Computed values

With r²SCAN, we obtain for an In atom (bonded to 6 O; 3.38 Å from the defect) at an O vacancy holding one H (charge +1; as H on metal; the missing O was bonded to 2 In and 2 Zn; nearest metals In at 1.8 Å, In at 2.1 Å, Zn at 2.4 Å, Zn at 2.7 Å and Zn at 2.9 Å) in amorphous In-Ga-Zn-O (In:Ga:Zn = 5:1:6) (remark: not checked against measurements; a learned potential made the glass; includes a lasting rearrangement of the glass; without the cell's charged background, about 0.2 eV higher per unit of positive charge; with the core hole its sign may differ) a ΔE_B(In 1s, initial state) with respect to the pristine-film In average of -0.21 eV and a defect-induced initial-state shift in the In 1s binding energy of the same atom of -0.01 eV. Calculations on an In atom (bonded to 7 O; 2.80 Å from the defect) at interstitial H (charge +1; as a hydroxyl; nearest metals In at 2.3 Å, In at 2.5 Å, In at 2.8 Å, In at 2.8 Å and In at 2.8 Å) in amorphous In-Ga oxide (In:Ga = 2:1) with r²SCAN (remark: not checked against measurements; a learned potential made the glass; without the cell's charged background, about 0.2 eV higher per unit of positive charge; with the core hole its sign may differ) yield a ΔE_B(In 1s, initial state) with respect to the pristine-film In average of 0.37 eV and a defect-induced initial-state shift in the In 1s binding energy of the same atom of 0.15 eV. Calculations on an In atom (bonded to 5 O; to 6 O without the defect; 2.76 Å from the defect) at an O vacancy holding one H (charge -1; as H on metal; the missing O was bonded to 3 In and 1 Zn; nearest metals Zn at 1.8 Å, In at 1.9 Å, Zn at 2.0 Å, In at 2.8 Å and In at 3.7 Å) in a-In-Zn-O (cation ratio In:Zn = 1:3) with r²SCAN (remark: not checked against measurements; a learned potential made the glass; it may ionize in a larger cell; metals trap two of the electrons, and in HSE06 such forms are almost never as stable as charge +1; includes a lasting rearrangement of the glass; without the cell's charged background, about 0.2 eV higher per unit of positive charge; with the core hole its sign may differ) yield a ΔE_B(In 1s, initial state) with respect to the pristine-film In average of 0.06 eV and a defect-induced initial-state shift in the In 1s binding energy of the same atom of 0.07 eV. Calculations on an In atom (neighbours O at 2.09, 2.12, 2.15, 2.24, 2.28 and 2.30 Å; nearest metal Ga at 3.01 Å) in amorphous In-Ga-Zn-O (In:Ga:Zn = 3:2:1) (defect-free, quenched sample 4) with r²SCAN (remark: not checked against measurements; a learned potential made the glass) yield a ΔE_B(In 1s, initial state) with respect to the pristine-film In average of -0.19 eV. Calculations on an In atom (bonded to 5 O; to 6 O without the defect; 3.11 Å from the defect) at interstitial H (charge +1; as a hydroxyl; nearest metals Ga at 2.4 Å, Ga at 2.5 Å, Ga at 2.5 Å, Zn at 2.6 Å and In at 3.1 Å) in amorphous In-Ga-Zn-O (In:Ga:Zn = 1:3:2) with r²SCAN (remark: not checked against measurements; a learned potential made the glass; without the cell's charged background, about 0.2 eV higher per unit of positive charge; with the core hole its sign may differ) yield a ΔE_B(In 1s, initial state) with respect to the pristine-film In average of 0.45 eV and a defect-induced initial-state shift in the In 1s binding energy of the same atom of 0.41 eV. Calculations on an In atom (bonded to 6 O; 3.67 Å from the defect) at interstitial H (charge -1; as a hydroxyl; nearest metals Zn at 2.3 Å, Zn at 2.4 Å, Zn at 2.7 Å, In at 2.7 Å and In at 3.0 Å) in a-In-Zn-O (cation ratio In:Zn = 2:1) with r²SCAN (remark: not checked against measurements; a learned potential made the glass; it may ionize in a larger cell; metals trap two of the electrons, and in HSE06 such forms are almost never as stable as charge +1; without the cell's charged background, about 0.2 eV higher per unit of positive charge; with the core hole its sign may differ) yield a ΔE_B(In 1s, initial state) with respect to the pristine-film In average of 0.04 eV and a defect-induced initial-state shift in the In 1s binding energy of the same atom of 0.03 eV. With r²SCAN, we obtain for an In atom (bonded to 6 O; to 5 O without the defect; 3.22 Å from the defect) at interstitial H (charge -1; as H on metal; nearest metals Ga at 1.5 Å, Ga at 2.7 Å, Ga at 2.9 Å, In at 3.2 Å and Ga at 3.3 Å) in a-In-Ga-O (cation ratio In:Ga = 1:5) (remark: not checked against measurements; a learned potential made the glass; usually not the lowest form at this charge; includes a lasting rearrangement of the glass; without the cell's charged background, about 0.2 eV higher per unit of positive charge; with the core hole its sign may differ) a ΔE_B(In 1s, initial state) with respect to the pristine-film In average of 0.07 eV and a defect-induced initial-state shift in the In 1s binding energy of the same atom of -0.16 eV. With r²SCAN, we obtain for an In atom (bonded to 6 O; 2.73 Å from the defect) at interstitial H (charge +1; as a hydroxyl; nearest metals Zn at 2.5 Å, In at 2.6 Å, In at 2.7 Å, In at 2.9 Å and In at 3.1 Å) in a-In-Zn-O (cation ratio In:Zn = 5:1) (remark: not checked against measurements; a learned potential made the glass; without the cell's charged background, about 0.2 eV higher per unit of positive charge; with the core hole its sign may differ) a ΔE_B(In 1s, initial state) with respect to the pristine-film In average of -0.21 eV and a defect-induced initial-state shift in the In 1s binding energy of the same atom of -0.01 eV.